DFT results

formula, system, method, remark, "Ta 4f7/2 binding energy (referenced to the Fermi level, calibrated to one measured line) [eV]", Ta 4f7/2 CLS relative to the substrate component [eV], "Ta 4f7/2 core-level shift excluding final-state screening, relative to the same line of the substrate [eV]", final-state (screening) contribution to the Ta 4f7/2 binding energy shift from the substrate line [eV]
bare Ta(110) slab, "surface Ta atom (bonded to 14 Ta, and to N of the adsorbate; 2.2 Å below the adsorbate-free surface's top heavy atom) beside reacted NO (split into N (on Ta) and O (on Ta)), coverage 0.81 per nm²", r2SCAN ΔSCF on r2SCAN+rVV10 geometries, other products may be lower, 22.02, 0.46, 0.46, 0.00